{"formula": "sulfur-doped InP (F-43m) with a dopant concentration of 6.1×10²⁰ atoms/cm³ (3.12% of the phosphorus replaced)", "case": "neutral dopants in a periodic supercell, lattice constants fixed at the undoped r2SCAN+rVV10 values, without SOC", "xc": "HSE06 on r2SCAN geometries", "remark": "not checked against measurements; the Fermi level is uncertain; the sampled k-points may miss some valleys", "Fermi level position above the CBM [eV]": 1.041}
{"formula": "InGaZnO4 (R3m) with Zr on 25% of the Zn sites (3.1×10²¹ cm⁻³)", "case": "crystal with Ga and Zn in separate layers, periodic array of neutral dopants, at the undoped r2SCAN lattice, no spin-orbit coupling", "xc": "TASK on r2SCAN geometries", "remark": "not checked against measurements", "ε_F − ε_c for rigid undoped-host bands at matched electron concentration [eV]": 2.621, "N(E_F) of the undoped host with rigid bands filled to the same electron concentration [per eV per cm³]": 5.4e+21}
{"formula": "Cl-doped SnO₂ (P42/mnm, 1.04% of O sites substituted, 5.7×10²⁰ cm⁻³)", "case": "periodic impurities in the neutral charge state, lattice vectors from r2SCAN before doping, defect point group C_2v, SOC off", "xc": "TASK on r2SCAN geometries", "remark": "not checked against measurements; another form is close in energy, and other methods may prefer it", "Fermi level position above the CBM [eV]": 0.819}
{"formula": "InGaZnO4 (R3m) with Ti on 6.25% of the In sites (7.7×10²⁰ cm⁻³)", "case": "crystal with Ga and Zn in separate layers, periodic array of neutral dopants, at the undoped r2SCAN lattice, no spin-orbit coupling", "xc": "r2SCAN meta-GGA", "remark": "not checked against measurements", "ε_F − ε_c for rigid undoped-host bands at matched electron concentration [eV]": 1.000, "N(E_F) of the undoped host with rigid bands filled to the same electron concentration [per eV per cm³]": 1.5e+21}
{"formula": "In₂O₃:Nb (Ia-3, [Nb] = 9.5×10²⁰ cm⁻³, 3.12% of In sites)", "case": "ordered neutral dopants, site CN = 6 (O neighbors), undoped-host lattice (r2SCAN), site sym. 2, w/o SOC", "xc": "LAK on r2SCAN geometries", "remark": "not checked against measurements; another form is close in energy, and other methods may prefer it", "Fermi level position above the CBM [eV]": 1.486}
{"formula": "β-Ga2O3 (C2/m) with Cl on 1.67% of the O sites (9.5×10²⁰ cm⁻³)", "case": "periodic array of neutral dopants, site beside 3 Ga (1 of them tetrahedral), at the undoped r2SCAN lattice, no spin-orbit coupling", "xc": "HSE06 on r2SCAN geometries", "remark": "not checked against measurements", "ε_F − ε_c for rigid undoped-host bands at matched electron concentration [eV]": 1.044, "N(E_F) of the undoped host with rigid bands filled to the same electron concentration [per eV per cm³]": 1.7e+21}
{"formula": "tellurium-doped GaAs (F-43m) with a dopant concentration of 6.9×10²⁰ atoms/cm³ (3.12% of the arsenic replaced)", "case": "neutral dopants on a regular lattice, r2SCAN cell of the dopant-free crystal, SOC off", "xc": "TASK on r2SCAN geometries", "remark": "not checked against measurements; the sampled k-points may miss some valleys", "Fermi level position above the CBM [eV]": 0.638}
{"formula": "Lu-doped InGaZnO₄ (R3m, 25% of Zn sites substituted, 3.1×10²¹ cm⁻³)", "case": "gallium and zinc occupying different crystal layers, neutral dopant superlattice, r2SCAN cell parameters of the undoped host, SOC excluded", "xc": "LAK on r2SCAN geometries", "remark": "not checked against measurements", "ε_F − ε_c for rigid undoped-host bands at matched electron concentration [eV]": 1.952, "N(E_F) of the undoped host with rigid bands filled to the same electron concentration [per eV per cm³]": 3.4e+21}